Mo2Nb4W3 (P-3m1) / r2SCAN+SOC / E_f -0.08 eV per atom
AsS2 (Pa-3) / LDA / E_f 0.05 eV per atom
Cs3Se4Ta (I-42m) / HSE06 / E_f -1.22 eV per atom
Bi2SSc2Tl2 (I4/mmm) / HSE06 (remark: doubtful: it includes the strain energy of another functional's geometry) / E_f -0.77 eV per atom
Cl2I2K2Mg (I4/mmm) / HSE06 / E_f -1.79 eV per atom
InPb3Pd2 (Fmm2) / optB88-vdW (remark: doubtful: it includes the strain energy of another functional's geometry) / E_f -0.22 eV per atom
Cu2La4PdPt (Pmm2) / r2SCAN+rVV10 / E_f -0.58 eV per atom
TiBi2Sb (Cmc21) / MACE-MPA-0 (machine-learned potential) / E_f -0.11 eV per atom
HfLa3N2 (I4/mmm) / HSE06 (remark: doubtful: it includes the strain energy of another functional's geometry) / E_f -0.97 eV per atom
V2Pt2Se5Te3 (P3m1), spins ferromagnetic / rev-vdW-DF2 / E_f -0.40 eV per atom
As2BiSn (R3m) / r2SCAN+rVV10 / E_f 0.05 eV per atom
C2N2SnTe2 (P-1) / HSE06 (remark: doubtful: it includes the strain energy of another functional's geometry) / E_f 0.42 eV per atom
Bi2GeTe4 (I-4m2) / r2SCAN / E_f -0.06 eV per atom; vs experiment: Bi2GeTe4 (R-3m): formation enthalpy = -114 kJ/mol, or -0.169 eV/atom
LiNbRhTl (F-43m) / MACE-MPA-0 (machine-learned potential) / E_f -0.16 eV per atom
LiTe2V (P6_3/mmc) / PET-MAD-S 1.6 (machine-learned potential) / E_f -0.61 eV per atom
Cl4Cu2Mg (Ama2) / PET-OMat-S+D3(BJ) (machine-learned potential) / E_f -1.14 eV per atom
F6MoNi (R-3) / PBEsol / E_f -2.13 eV per atom
Li5Ge (R32) / HSE06 / E_f -0.22 eV per atom
B2Cr2K2O7 (P1) / PBE+U / E_f -2.35 eV per atom
AgFGeSe (P4/nmm) / PET-MAD-S 1.6 (machine-learned potential) / E_f -0.73 eV per atom
CuMoRh4 (I422) / PET-OMat-S (machine-learned potential) / E_f 0.18 eV per atom
ordered Hf0.5Ti0.5Se2 (C2) / r2SCAN+D3(BJ) / E_f -1.41 eV per atom
MnSe4Ti (C2/m) / LDA (remark: doubtful: it includes the strain energy of another functional's geometry) / E_f -0.70 eV per atom
Ga3NbTi4 (I4/mmm) / LAK / E_f -0.42 eV per atom